Q: What does HSE06 give for interstitial H near the a-HfO$_2$/a-In$_2$O$_3$ interface (3.2 Å into the amorphous In2O3 from interface 1, bonded to 1 O at charge +1, bonded to 1 In at charge -1) (remark: one site in one model; one charge is only metastable; not converged with the cell's size; this method missed its lab check)?
A: The thermodynamic charge-state transition energy (+1/-1) measured from the valence band top of amorphous In$_2$O$_3$ is 3.58 eV, the depth of the (+1/-1) defect level below the conduction band edge of amorphous In$_2$O$_3$ is -1.54 eV, the thermodynamic charge-state transition energy (+1/-1) measured from the valence band top of amorphous HfO$_2$ is 3.82 eV and the depth of the (+1/-1) defect level below the conduction band edge of amorphous HfO$_2$ is 1.73 eV.